DFT results

When Co3 Cu4 Pt1 in P2/m, No. 10 is calculated with OFR2 (remark: doubtful: it includes the strain energy of another functional's geometry), the formation energy is 0.1 eV per atom.
We ran DFT-r2SCAN on Ba2 O2 Se2 Zr1 in I4/mmm, No. 139 and found that its formation energy is -2.8 eV per atom.
We ran mBEEF on Se6 Te2 V1 W3 in P$\bar{6}$m2, No. 187 (remark: doubtful: it includes the strain energy of another functional's geometry) and found that its formation energy is -0.4 eV per atom.
When Bi1 O4 Ta1 in I4$_1$/amd, No. 141 is calculated with DFT-r2SCAN, the formation energy is -2.3 eV per atom.